Calculated properties

Compound & Space group & Theory & Spin magnetization [T] \\
\hline
Al$_2$Fe$_{21}$B$_6$ & Fm$\bar{3}$m & r2SCAN + SOC & 1.91 \\
PdFe$_4$Nb & F$\bar{4}$3m & r2SCAN + SOC & 1.34 \\
TiMn$_2$Ge & Fm$\bar{3}$m & r2SCAN + SOC & 1.01 \\